compound, space group, theory, result
C5H7CdCl2NO2, "P212121, orthorhombic", r²SCAN+rVV10, distance between the nearest hydrogen and oxygen atoms 0.98 Å; distance between the nearest hydrogen and carbon atoms 1.08 Å; distance between the nearest nitrogen and oxygen atoms 1.33 Å; distance between the nearest cadmium and oxygen atoms 2.32 Å; distance between the nearest cadmium and chlorine atoms 2.59 Å
BaSn4Bi, Immm, DFT (r2SCAN), absorptive part of the interband relative permittivity at 3 eV 7.7; absorptive part of the interband relative permittivity at 5 eV 5.6
Fe2As2O7·2H2O, "P21/c, monoclinic", r²SCAN+U, calculated electronic band gap 1.89 eV
K2PtTeSe, "Imm2, orthorhombic", r²SCAN+rVV10, energy separation ΔE to the next valence band 0.28 eV
Ta3MoMn2, "P4/mmm, tetragonal", DFT (r2SCAN), unscreened Drude plasma energy 5.21 eV; smallest principal value of unscreened ħω_p 4.49 eV; lowest plasmon energy 22.18 eV; αs (opaque sample) 41 %; daylight transmittance of a 10 nm film 13 %; hyperbolic bandwidth 0.00 eV
Sc2NiPd, "Fm-3m, cubic", DFT (r2SCAN), 3d-projected local density of states at the Fermi level per eV per scandium atom 0.58; 3d-projected local density of states at the Fermi level per eV per nickel atom 0.47; 4d-projected local density of states at the Fermi level per eV per palladium atom 0.18
Fe16SiC4, "C2/m, monoclinic", DFT (r2SCAN), Fe 3d electron count per atom (filled states) 6.7; Fe 3d-band center vs. EF (occupied states) -2.97 eV; Si 3p electron count per atom (filled states) 3.3; Si 3p-band center vs. EF (occupied states) -5.04 eV; C 2p electron count per atom (filled states) 3.6; C 2p-band center vs. EF (occupied states) -5.62 eV
Re2P, "Pnma, orthorhombic", DFT (r2SCAN), absorptive part of the interband relative permittivity at 0.5 eV 26; absorptive part of the interband relative permittivity at 0.75 eV 17; absorptive part of the interband relative permittivity at 1 eV 12; absorptive part of the interband relative permittivity at 1.25 eV 14; absorptive part of the interband relative permittivity at 1.5 eV 19; absorptive part of the interband relative permittivity at 2 eV 25
Cr3Mn, "P4/mmm, tetragonal", DFT (r2SCAN), Cr 3d electron count per atom (filled states) 5.1; Cr 3d-band center vs. EF (occupied states) -2.79 eV; Mn 3d electron count per atom (filled states) 5.5; Mn 3d-band center vs. EF (occupied states) -3.62 eV
hexagonal barium bromide, -, r²SCAN+rVV10, avg. Bader charge (Ba) 1.57 e; avg. Bader charge (Br) -0.79 e
La3N2S, "P-3m1, trigonal", DFT (r2SCAN), CIELAB lightness L* 46; CIELAB red-green coordinate a* -8; CIELAB b* -15; CIELAB chroma 17
TiMoZn4, "F-43m, cubic", DFT (r2SCAN), 3d-projected local density of states at the Fermi level per eV per titanium atom 0.48; 4d-projected local density of states at the Fermi level per eV per molybdenum atom 1.26; 3d-projected local density of states at the Fermi level per eV per zinc atom 0.014
IrSn2, "Fm-3m, cubic", DFT (r2SCAN), CIELAB lightness L* 73; CIELAB red-green coordinate a* 2; CIELAB b* 6; CIELAB chroma 6
Ca2AsP, "P-6m2, hexagonal", r²SCAN+SOC, energy separation of the spin-split valence bands 0.00 meV; energy separation of the spin-split conduction bands 0.00 meV
HfTa2B6, "P6/mmm, hexagonal", DFT (r2SCAN), 5d-projected local density of states at the Fermi level per eV per hafnium atom 0.31; 5d-projected local density of states at the Fermi level per eV per tantalum atom 0.59; 2p-projected local density of states at the Fermi level per eV per boron atom 0.093
V10Si6C, "P-31m, trigonal", DFT (r2SCAN), 3d-projected local density of states at the Fermi level per eV per vanadium atom 1.10; 3p-projected local density of states at the Fermi level per eV per silicon atom 0.073; 2p-projected local density of states at the Fermi level per eV per carbon atom 0.034